r2SCAN+rVV10 shifted to the HSE06 gap run on rhombohedral Sb2Te3 in R-3m finished: static index of refraction (electronic only) = 6.20, ε∞ = 38.4, 589 nm refractive index = 5.54, long-wavelength birefringence = 0.581, Δn(589 nm) = 2.151, energy at which direct absorption first reaches 1 per micrometre = 0.59 eV; vs observed: refractive index 9 (trigonal), electronic permittivity 51 (in the basal plane, 300 K, infrared reflectance)
r2SCAN+U shifted to the HSE06 gap run on CrSnGeO6 in P42nm finished: static index of refraction (electronic only) = 2.28, ε∞ = 5.19, 589 nm refractive index = 2.61, long-wavelength birefringence = 0.041, Δn(589 nm) = 0.038, energy at which direct absorption first reaches 1 per micrometre = 2.06 eV
r2SCAN shifted to the HSE06 gap run on Lu3BiSn4O14 in R-3m finished: static index of refraction (electronic only) = 2.03, ε∞ = 4.13, 589 nm refractive index = 2.07, long-wavelength birefringence = 0.001, Δn(589 nm) = 0.002, reciprocal dispersive power = 36
r2SCAN+rVV10 shifted to the HSE06 gap run on CsPaS3 in Pm-3m finished: static index of refraction (electronic only) = 2.63, ε∞ = 6.93, 589 nm refractive index = 3.87, energy at which direct absorption first reaches 1 per micrometre = 2.09 eV, calculated onset energy in excess of the band gap Eg = 0.00 eV, energy at which direct absorption first reaches 10 per micrometre = 2.15 eV
r2SCAN+rVV10 shifted to the HSE06 gap run on BaSb2Se4 in Cmcm finished: static index of refraction (electronic only) = 4.17, ε∞ = 17.4, 589 nm refractive index = 4.58, long-wavelength birefringence = 0.619, Δn(589 nm) = 0.945, energy at which direct absorption first reaches 1 per micrometre = 0.65 eV
r2SCAN shifted to the HSE06 gap + spin-orbit coupling run on Bi3AlSe6 in Cmc21 finished: static index of refraction (electronic only) = 3.96, ε∞ = 15.7, 589 nm refractive index = 4.46, long-wavelength birefringence = 0.201, Δn(589 nm) = 0.345, energy at which direct absorption first reaches 1 per micrometre = 1.26 eV
r2SCAN+rVV10 shifted to the HSE06 gap run on RbPa2SbS8 in Cm finished: static index of refraction (electronic only) = 2.90, ε∞ = 8.40, 589 nm refractive index = 3.54, long-wavelength birefringence = 0.888, Δn(589 nm) = 1.503, energy at which direct absorption first reaches 1 per micrometre = 1.82 eV
r2SCAN+rVV10 shifted to the HSE06 gap run on CsSmTiS4 in P21/m finished: static index of refraction (electronic only) = 2.27, ε∞ = 5.15, 589 nm refractive index = 2.41, long-wavelength birefringence = 0.103, Δn(589 nm) = 0.140, reciprocal dispersive power = 11